Calculated properties

2H-PbI2; r2SCAN; net moment 0.00 μB/atom